At the RPBE level, MnFe<sub>2</sub>Ni<sub>9</sub> [P4/mmm] (ε<sub>biax</sub> = +2.25% in the (001) plane, all other strains zero) shows a net moment of 1.25 μB/atom.